Computed values

With r2SCAN meta-GGA, we obtain for Rh8Ag in I4/mmm (constrained to the Pt8Ag lattice) an average nearest-neighbor distance ⟨d_NN⟩ of 2.655 Å and a mean distance d_avg of the 10 nearest atoms from the Rh site of 2.741 Å.
Calculations on MnFe3Co3Pt in P4mm (-3% biaxial strain in (001), no Poisson relaxation) with DFT (PBEsol) (remark: not the ground state) yield a computed energy band gap of 0.00 eV.
With r²SCAN+D3(BJ), we obtain for CH3F2NOS in P-1 (under 0.5 GPa pressure) (remark: without LO-TO splitting) a highest optical phonon frequency at Γ of 3161 cm-1.
Calculations on Pb2FeNbO6 in Fm-3m with HSE06 hybrid DFT (remark: not the ground state) yield a largest local spin magnetic moment μ_spin of 4.243 μB. As measured, PbFe0.5Nb0.5O3 (alloy, rhombohedral perovskite, R3) has an ordered moment of 2.55 μB (polycrystal, for Fe, 4.2 K, neutron diffraction).
With DFT-LDA, we obtain for PtS in P6_3mc a density of electronic states g(E) within roughly 0.2 eV on either side of the Fermi level of 0.650 states/eV per atom, a mean carrier speed at the Fermi energy of 4.370 10⁵ m/s and a relative energy vs. the P42/mmc polymorph of 421.7 meV per atom.
With HSE06 hybrid DFT, we obtain for D022-MgAl3 in I4/mmm an average volume per atom of 17.6 Å^3/atom.
With PET-OMAD-S (machine-learned potential), we obtain for Hf4TeS in P-6m2 (ordered P-6m2 structure with 50% unlike-atom pairs) a shear modulus (VRH average) of 64.74 GPa, a polycrystalline Young's modulus (Hill) of 163.6 GPa, a C11 of 165.9 GPa, a C12 of 72.83 GPa, a C13 of 84.19 GPa and a C33 of 243.2 GPa.
With PET-OMAD-S (machine-learned potential), we obtain for Ca3Au2AgTl3 in P-62m a compression modulus of 51 GPa.
Calculations on KCd2F5 in Immm with HSE06+BSE yield an E_b^exc of the direct-exciton ground state of 1.108 eV, an energy of the first bright exciton of 4.545 eV and a refractive index at 589 nm including excitonic effects of 1.593.
Calculations on CaHgAs in C2/m with HISS (remark: doubtful) yield a computed minimum vertical band gap of 1.333 eV.
Calculations on CeNiMg in P-62m with SG4 yield a density of electronic states g(E) within roughly 0.2 eV on either side of the Fermi level of 1.819 states/eV per atom.
Calculations on Nb3Se2 in I4/mmm (+2% isotropic strain within the (001) plane) with rev-vdW-DF2 yield an average volume per atom of 20.0 Å^3/atom.
With r2SCAN meta-GGA, we obtain for Na4SnP2 in R-3m a density of electronic states g(E) within roughly 0.2 eV on either side of the Fermi level of 0.391 states/eV per atom.
With DFT-LDA, we obtain for C4H4I2HgN2 in C2/c a hole effective mass (harmonic mean over directions) of 0.709 m_e.
With WC, we obtain for K2LiScBr6 in I4/m (+1.5% isotropic strain within the (001) plane) an average volume per atom of 29.3 Å^3/atom.
With r²SCAN+rVV10, we obtain for PdAu2InBi in P3m1 a density of electronic states g(E) within roughly 0.2 eV on either side of the Fermi level of 0.402 states/eV per atom.